formula & symmetry & functional & V/N [A^3/atom] \\
\hline
aluminium telluride & No. 44 & r²SCAN & 33 \\